DFT results

Task: estimate the B3LYP-D4/C-PCM with no outer waters result for the monocation [Ga(HCO3)(OH)(H2O)4]⁺ in water solution (octahedral, singlet, ligand bound by 1 O, protonated at O; ligand, in any protonation state: carbonate).
Answer: bond length from Ga to the ligand's O 1.977 Å, bond length from Ga to hydroxide 1.859 Å, shortest bond length from Ga to water 2.022 Å and longest bond length from Ga to water 2.079 Å

Task: estimate the B3LYP-D4/C-PCM with no outer waters result for the dication [Ga(NO3)(H2O)5]²⁺ in water (octahedral, singlet, ligand bound by 1 O; ligand, in any protonation state: nitrate).
Answer: bond length from Ga to the ligand's O 1.992 Å, shortest bond length from Ga to water 1.983 Å and longest bond length from Ga to water 2.008 Å